{"compound": "ordered CsTlI1.5Cl1.5", "space_group": "R3m", "method": "GLLB-SC", "calculated lowest direct bandgap [eV]": 1.497}
{"compound": "PbSnSSe", "space_group": "Amm2", "system": "uniaxial strain ∥ [100]: -1%", "method": "LDA", "calculated lowest direct bandgap [eV]": 0.580}